DFT results

r²SCAN gives AlNaSe2(010) surface (C2/c, #15) (8.8 Å film) an ionization potential (IP) of 6.18 eV. HSE gives Mo_Al in B1 aluminum nitride (1 in 27) a substitution energy of 4.01 eV. HSE predicts that V_Al^{×} (site 1 of 2) in Al2In2N3P (P3m1, #156) (32-atom cell, from the pure elements) (remark: doubtful: it includes the strain energy of another functional's geometry) has a defect formation energy of 5.13 eV. r²SCAN gives V_Ni^{×} (site 1 of 4) in Ni7Sc3P4 (C2/m, #12) (28-atom cell) a maximum host-atom displacement of 0.103 Å. LDA gives Ga5FeRu4(110) surface (P4/mmm, #123) (8.4 Å film) a net magnetic moment μ of 0.22 Bohr magnetons per atom. r²SCAN gives Nb_i^{×} in MoNbN (P3m1, #156) (27-atom cell) an average DOS within approximately ±0.4 eV of the Fermi level of 0.491 states/eV per atom. GGA-PBEsol predicts that Ru_Mn in rock-salt manganese mononitride (Fm-3m, #225) (1 in 16) (remark: not the ground state) has a substitution energy of 2.27 eV. r2SCAN+SOC gives C_i^{×} in Ti3Zr2HfN6 (P2/m, #10) (24-atom cell) an average DOS within approximately ±0.4 eV of the Fermi level of 0.352 states/eV per atom. PBEsol+DMFT gives Fe_W in 2H-tungsten diselenide (1 in 8) a long-time d-shell moment in the paramagnet (maximum over sites) of 1.917 μ_B and a maximum instantaneous local moment of a d shell of 2.588 μ_B. LDA gives V_Te^{×} in a sheet of WSTe (48-atom cell) (remark: doubtful) an electron affinity of 5.18 eV. HSE predicts that the (100) surface of Sr2CoPtO6 (I4/m) (10.5 Å film) has a net magnetic moment μ of 0.30 Bohr magnetons per atom. r²SCAN gives V_O^{×} (site 4 of 5) in α-iron(II) molybdate (C2/m, #12) (24-atom cell, from the pure elements) (remark: doubtful) a defect formation energy of 4.48 eV.